First-principles data

1. La$_{2}$PdCu (space group Fm$\bar{3}$m, #225): PBEsol density of states within about 0.2 eV of the Fermi energy 1.003 states/eV per atom
2. Cd$_{2}$InN (space group P6$_{3}$/mmc, #194): rMS-RPBEl density of states within about 0.2 eV of the Fermi energy 0.461 states/eV per atom